Hg at the Ga position in monoclinic Ga$_2$O$_3$ (charge 0, spin 1/2, on the Ga site with 6 O at a mean 2.00 Å, about C1 symmetry, nucleus: O with 2 Ga at 1.82 Å and 1 Hg at 2.10 Å, 2.1 Å from the atom with the most spin) was studied in HSE06 hybrid DFT, where its isotropic hyperfine parameter a for ¹⁷O equals -64.4 MHz, its electron–nuclear dipolar coupling constant T for ¹⁷O (A∥ = A$_{iso}$ + 2T) equals -22.4 MHz, its C$_Q$(¹⁷O) equals 8.15 MHz, its nuclear quadrupole coupling asymmetry η equals 0.38, its Voronoi atomic spin population ρ equals 0.132 electrons and its site-projected net spin of s character (PAW sphere) equals 0.008 electrons.

A Sn–S defect pair (Sn$_\text{Si}$–S$_\text{O}$) in low quartz (SiO$_2$) (charge +3, spin 1/2, about C1 symmetry, nucleus: O with 1 S at 1.55 Å and 1 Si at 1.75 Å, 1.55 Å from the atom with the most spin) was studied in PBEsol on HSE06 geometries, where its isotropic hyperfine parameter a for ¹⁷O equals -7.63 MHz, its electron–nuclear dipolar coupling constant T for ¹⁷O (A∥ = A$_{iso}$ + 2T) equals -25.5 MHz, its C$_Q$(¹⁷O) equals -7.59 MHz and its Voronoi atomic spin population ρ equals 0.148 electrons.

Within r2SCAN on HSE06 geometries, a H–Si defect pair (H$_\text{i}$–Si$_\text{Hf}$) in zircon-type HfSiO$_4$ (charge +2, spin 1/2, about C1 symmetry, nucleus: O with 1 Si at 1.58 Å, 1 H at 1.81 Å and 1 Hf at 2.10 Å, 2.55 Å from the atom with the most spin) (remark: in a test radical the isotropic part was over 25% off the all-electron value) is found to have an isotropic hyperfine parameter a for ¹⁷O of -14.8 MHz and an electron–nuclear dipolar coupling constant T for ¹⁷O (A∥ = A$_{iso}$ + 2T) of -15.5 MHz.

Within PBEsol on HSE06 geometries, a Ti–N defect pair (Ti$_\text{Zr}$–N$_\text{O}$) in monoclinic ZrO$_2$ (charge 0, spin 1/2, on the O site with 3 Zr at a mean 2.09 Å, about C1 symmetry, nucleus: O with 1 Ti at 1.86 Å and 2 Zr at 2.15 to 2.22 Å, 2.66 Å from the atom with the most spin) (remark: this charge is never the stable one) is found to have an isotropic hyperfine parameter a for ¹⁷O of -9.77 MHz, an electron–nuclear dipolar coupling constant T for ¹⁷O (A∥ = A$_{iso}$ + 2T) of -11.7 MHz, a C$_Q$(¹⁷O) of -1.16 MHz and a Voronoi atomic spin population ρ of 0.076 electrons.

Within HSE06 hybrid DFT, N on O's site next to W on In's site in InGaZnO4 (space group P2/m) (Ga and Zn ordered in rows, charge +1, spin 1/2, on the In site with 6 O at a mean 2.19 Å and the O site with 1 Ga and 3 In at a mean 2.15 Å, about Cs symmetry, nucleus: O with 1 W at 2.02 Å, 1 Zn at 2.04 Å and 2 In at 2.22 to 2.23 Å, 2.02 Å from the atom with the most spin, mean of 2 alike) (remark: sensitive to the k-mesh) is found to have an isotropic hyperfine parameter a for ¹⁷O of -2.73 MHz, an electron–nuclear dipolar coupling constant T for ¹⁷O (A∥ = A$_{iso}$ + 2T) of -4.25 MHz, a Voronoi atomic spin population ρ of 0.039 electrons and a spin-up minus spin-down p occupation in the atom's PAW sphere of 0.006 electrons.

Within r2SCAN on HSE06 geometries, a Zr–Sn defect pair (Zr$_\text{Hf}$–Sn$_\text{Hf}$) in monoclinic HfO$_2$ (space group P2$_1$/c) (charge -1, spin 1/2, about C1 symmetry, nucleus: O with 3 Hf at 2.11 to 2.20 Å and 1 Sn at 2.36 Å, 2.36 Å from the atom with the most spin) (remark: this charge is never the stable one; in a test radical the isotropic part was over 25% off the all-electron value) is found to have an isotropic hyperfine parameter a for ¹⁷O of -50.7 MHz and an electron–nuclear dipolar coupling constant T for ¹⁷O (A∥ = A$_{iso}$ + 2T) of -7.02 MHz.

Sc on Mg's site next to Ti on Mg's site in MgO (space group Fm-3m) (charge +1, spin 1, about C2v symmetry, nucleus: O with 5 Mg at 2.08 to 2.12 Å and 1 Ti at 2.16 Å, 2.16 Å from the atom with the most spin, mean of 2 alike) was studied in DD-PBE0 on HSE06 geometries, where its isotropic hyperfine parameter a for ¹⁷O equals 0.87 MHz, its electron–nuclear dipolar coupling constant T for ¹⁷O (A∥ = A$_{iso}$ + 2T) equals -1.13 MHz and its Voronoi atomic spin population ρ equals 0.037 electrons.

Within DD-PBE0 on HSE06 geometries, Co at the Hf position in ordered Hf$_{0.5}$Zr$_{0.5}$O$_2$ (space group Pc) (polar orthorhombic phase, Hf and Zr in alternate (001) planes, charge -1, spin 2, about C1 symmetry, nucleus: O with 1 Co at 1.86 Å, 1 Hf at 2.19 Å and 1 Zr at 2.23 Å, 1.86 Å from the atom with the most spin) is found to have an isotropic hyperfine parameter a for ¹⁷O of -17.3 MHz, an electron–nuclear dipolar coupling constant T for ¹⁷O (A∥ = A$_{iso}$ + 2T) of 3.05 MHz, a C$_Q$(¹⁷O) of -2.41 MHz and a Voronoi atomic spin population ρ of 0.284 electrons.